Simulation summary

| Compound | Space group | System | Method | Remark | Result |
|---|---|---|---|---|---|
| bare (111) face of copper | - | reaction RuCp2 → C10H9Ru* + H* (by C-H scission; RuCp2 = bis(cyclopentadienyl)ruthenium) at a full inhibitor layer of ethanol (bound by EtOH → C2H5O* + ½ H2; 4.7 per nm²), less one molecule per cell,, cell footprint 1.48 nm², gas pressure set to 10 Pa | transition-state theory on rev-vdW-DF2//r2SCAN+rVV10 | not checked against measurements; an unconfirmed saddle; the inhibitors move aside, over an unknown barrier; with estimated vibrations | Arrhenius Ea of the reaction from the adsorbed state at 250 °C 1.58 eV; base-10 logarithm of the unimolecular rate constant from the adsorbed state in s⁻¹ at 250 °C -2.5; log10 of the reverse rate constant in s⁻¹ at 250 °C 4.0; log10 of the reaction probability at 250 °C -15.2 |
| amorphous InGaZnO4 | - | Zn atom (bonded to 4 O and 1 H; to 5 O without the defect; 1.70 Å from the defect) at interstitial H (charge -1; as H on metal; nearest metals Ga at 1.7 Å, Zn at 1.7 Å, Zn at 2.8 Å, Ga at 3.1 Å and Zn at 3.2 Å) | r²SCAN | not checked against measurements; a learned potential made the glass; usually not the lowest form at this charge; without the cell's charged background, about 0.2 eV higher per unit of positive charge; with the core hole its sign may differ | initial-state Zn 1s core-level binding energy shift relative to the Zn average in the defect-free film 0.08 eV; initial-state contribution to the Zn 1s binding energy shift, referenced to the same atom with no defect present 0.00 eV |
| amorphous oxide of In and Ga in the atomic ratio 1:1 | - | H atom (neighbours In at 1.71 Å (which has 3 O), In at 1.98 Å (5 O); nearest O at 2.24 and 2.87 Å) at interstitial H (charge -1; as H on metal; nearest metals In at 1.7 Å, In at 2.0 Å, Ga at 3.2 Å, Ga at 3.5 Å and In at 3.5 Å) | LAK on r2SCAN geometries | such values missed their lab check, which had only other elements; a learned potential made the glass; usually not the lowest form at this charge; includes a lasting rearrangement of the glass | C_Q(²H) 0.075 MHz; ηQ 0.29 |
| rutile SnO2 | P42/mnm | F_O–In_Sn, charge 0, atom: In with 5 O at 2.09 to 2.14 Å and 1 F at 2.29 Å, part of the defect | r2SCAN ΔSCF | such values missed their lab check, which had only other elements | In 3d core-level binding energy shift relative to substitutional In on the Sn site in charge state -1 0.76 eV; In 3d initial-state CLS vs. In_Sn (q = -1) 0.74 eV; final-state contribution to the In 3d core-level shift relative to In on the Sn site in charge state -1 0.02 eV |
| aqueous Hf(OH)3-OHf(OH)3 + H2PO4⁻ reaction (Hf–O cleavage, HfO2 cluster model) | - | 3 additional explicit water molecules, 1 M etchant, pathway in which the metal first binds the incoming group | r2SCAN-D4/SMD//B3LYP-D4 | this method missed its lab check; the change with temperature is unreliable; the metal has fewer neighbors than in many solids, so may react far more easily than its film; the metal may hold too few waters; ωB97M-V's barriers on metals are below measured ones; forms with a further bridge, which can be much lower, were left out | log10(k_Eyring/s⁻¹) per bond at 80 °C with 1 mol/L etchant 2.5; log10(k_Eyring/s⁻¹) per bond at 160 °C with 1 mol/L etchant 4.1 |
| vacuum-separated HfO2 (011) slab containing 8 cation planes and constructed from the non-centrosymmetric orthorhombic structure (space group Pca2_1) | - | polar along c, added OH⁻/H⁺ ion pairs at 1 per 37 Å² cell, anion on the positive face and cation on the negative | r2SCAN on r2SCAN+rVV10 geometries | not checked against measurements | surface formation energy (mean of both faces, relative to the crystal and free H2O at 0 K) 1.2 J/m²; energy above the monoclinic bulk (space group P21/c), with H2O referenced to the free molecule at 0 K 421.6 meV per cation; E(parent bulk) − E(monoclinic P21/c bulk) 61.7 meV per cation |
| gas-phase ion-pair formation e⁻ + Rh(acac)(cod) → Rh(acac)⁻ + cod⁺ + e⁻ | - | acac: acetylacetonato, cod: 1,5-cyclooctadiene | PBE0-D3(BJ)//ωB97X-D3(BJ) | not checked against measurements; the double hybrid and the other functionals disagree; a ground state's spin is unsure | 0 K thermochemical threshold energy 11.53 eV |
| antipolar orthorhombic (Pbca) ZrO2 with La on 6.25% of the cation sites and compensating vacancies on 1.56% of the O sites | - | stress-free, one quasi-random Zr30La2O63 cell | GGA-PBEsol | not checked against measurements | pseudocubic short-axis length 5.052 angstrom; pseudocubic lattice parameter bpc, with apc ≤ bpc ≤ cpc 5.116 angstrom; longest edge of the pseudocubic cell 5.274 angstrom |
| amorphous multicomponent oxide with In, Ga and Zn cations in a mole ratio of 4:2:3 | - | O atom (bonded to 2 In and 2 Ga; 3.00 Å from the defect) at an O vacancy (charge 0; the missing O was bonded to 3 In and 1 Zn; nearest metals In at 1.9 Å, In at 2.2 Å, Zn at 2.3 Å, In at 2.3 Å and Zn at 3.2 Å) | r²SCAN | such values missed their lab check; a learned potential made the glass; it may ionize in a larger cell | ¹⁷O quadrupolar coupling constant C_Q 2.97 MHz; ηQ 0.39 |
| Al–O bond cleavage in Al(OH)F(H2O)-OAl(OH)2(H2O) (a cluster model of Al2O3) by F⁻ in aqueous solution | - | 3 additional explicit water molecules, 1 M etchant, pathway in which the metal first binds the incoming group | LC-ωPBE-D3(BJ)/SMD//B3LYP-D4 | this method missed its lab check; the change with temperature is unreliable; the metal has fewer neighbors than in many solids, so may react far more easily than its film; the metal may hold too few waters; ωB97M-V's barriers on metals are below measured ones; forms with a further bridge, which can be much lower, were left out | log10(k_Eyring/s⁻¹) per bond at 80 °C with 1 mol/L etchant 9.1 |
| dissociation of adsorbed Al(CH3CH(CH3)O)Cl into adsorbed Al(CH3CH(CH3)O) and adsorbed Cl on the Al-terminated Al3Ti(110) surface | - | - | RPBE//rev-vdW-DF2 | this method puts whole depositions too far uphill | energy of reaction with all species adsorbed separately 0.74 eV |
| Ni2Si | Pnma | Si on Ni's site paired with interstitial Ni, lowest such form found | RPBE + dilute-defect thermodynamics | not checked against measurements | apparent activation energy of defect formation at 300 °C in the perfectly stoichiometric compound 3.83 eV; apparent activation energy of defect formation at 300 °C for a 0.2 at.% Ni excess 4.37 eV; apparent activation energy of defect formation at 300 °C for a 0.2 at.% Si excess 2.24 eV |
| process *cyclo-C5H5 → *CHCHCHCHCH on the Ru(0001) facet | - | - | r2SCAN+rVV10//rev-vdW-DF2 | the same calculation in rev-vdW-DF2 missed its lab check | transition-state energy relative to the adsorbed reactant 0.92 eV |
| monoclinic (P21/c) ZrO2 with Sc on 6.25% of the cation sites and compensating vacancies on 1.56% of the O sites | - | clamped to the polar phase's (001) plane at -3% biaxial strain, in its own lowest orientation, one quasi-random Zr30Sc2O63 cell | r2SCAN+rVV10 | not checked against measurements | mean static relative permittivity at constant strain 18.2; clamped static out-of-plane κ for the long axis along the film normal and the 2-fold axis in the film plane 15.9; ⟨ε∞⟩ 4.87; ε_min^S (static, smallest principal value) 15.7; intermediate principal component of the static permittivity tensor (clamped) 19.0; largest eigenvalue of the static dielectric tensor at fixed strain 19.8 |
| the reaction Mo(CH2CHCH2)Cp(CO)2* → Mo(cyclo[CCHCHCHCH])(CH2CHCH2)(CO)2* + H* on Mo(110) precovered with 2.9 CH2CHCH2 per nm² | - | 1.75 nm² cell | harmonic transition-state theory on optB88-vdW//rev-vdW-DF2 | the same calculation in rev-vdW-DF2 missed its lab check on clean surfaces' barriers; the layer rearranges into a higher form than its reference, and a lower one may exist; the search may have missed a lower arrangement of the layer; may be too fast, as any rise to the separated fragments isn't counted | log10(sr) at 300 °C, with sr the reactive sticking coefficient without blocking by the layer 0.0 |
| polar orthorhombic (Pca21) HfO2 with Y on 6.25% of the cation sites and compensating vacancies on 1.56% of the O sites | - | (111) film at -3% biaxial strain, one quasi-random Hf30Y2O63 cell, single domain, axis 1 the long one and 3 along the polarization as counted from fluorite | r2SCAN+rVV10 | not checked against measurements | effective d33 of a film clamped by its substrate, along the film normal -3.76 pm/V |